Computed values

| compound | space group | case | method | remark | substitution energy E_sub [eV] |
|---|---|---|---|---|---|
| AlB2-type TiB₂ | - | Sr atom occupying a Ti lattice site (Sr_Ti), site fraction 1/8 | r²SCAN+rVV10 | - | 7.13 |
| CsPH | P1, triclinic | K atom occupying a Cs lattice site (K_Cs) (10-fold site), site fraction 1/12 | PET-OMAD-S (machine-learned potential) | - | 0.22 |
| Ra₂ScSbO₆ | Fm-3m, cubic | Ti atom occupying a Sc lattice site (Ti_Sc), site fraction 1/4 | HSE06 | doubtful: it includes the strain energy of another functional's geometry | 3.19 |
| IrSF | R3m, rhombohedral | Se atom occupying a S lattice site (Se_S), site fraction 1/16 | r²SCAN+rVV10 | - | 0.51 |
| ordered Cd₀.₅Zn₀.₅Se₀.₂₅Te₀.₇₅ | C2, monoclinic | I atom occupying a Te lattice site (I_Te) (site 1 of 2), site fraction 1/12 | r²SCAN | - | 1.13 |
| B1 ZrN | - | Ca atom occupying a Zr lattice site (Ca_Zr), site fraction 1/27 | r²SCAN | doubtful | 0.84 |
| In₅AlP₄Sb₂ | P1, triclinic | Ge atom occupying a P lattice site (Ge_P) (site 2 of 4), site fraction 1/8 | PBEsol | - | 1.13 |
| Hg₄Zn₃Te₇ | Cm, monoclinic | Cu atom occupying a Hg lattice site (Cu_Hg) (site 4 of 4), site fraction 1/12 | r²SCAN | - | 0.20 |